{"compound": "Li4Zn4AsP3", "space_group": "P-43m", "method": "HSEsol", "remark": "doubtful: it includes the strain energy of another functional's geometry", "excess enthalpy over a mechanical mixture of F-43m LiZnP and F-43m LiZnAs [meV atom⁻¹]": 2.731}
{"compound": "Li2Zn2AsP", "space_group": "P-4m2, tetragonal", "method": "PBE+D3(BJ)", "remark": "doubtful: it includes the strain energy of another functional's geometry", "excess enthalpy over a mechanical mixture of F-43m LiZnP and F-43m LiZnAs [meV atom⁻¹]": 4.455}